## diplatinum silicide [#139], free-standing 0.33 nm thick (101) film, 3 atomic layers, Pt termination top and bottom, bulk-truncated d_12(Pt–Si) = 0.82 Å
PBEsol on rescaled r²SCAN geometries results
remark: not checked against measurements
energy per atom relative to the bulk crystal at 0 K: 0.997 eV/atom
excess energy per unit nominal surface area at 0 K: 1.71 J/m2

## first intermediate in the aqueous cleavage of the Ge-O bond of GeF3-OSi(OH)3 (a cluster model of a silicate of Ge) by OH⁻, 3 further explicit waters, etchant at 1 mol/L, associative path; at this point: adduct
B3LYP-D4/C-PCM results
r(Ge–O_leaving): 1.750 Å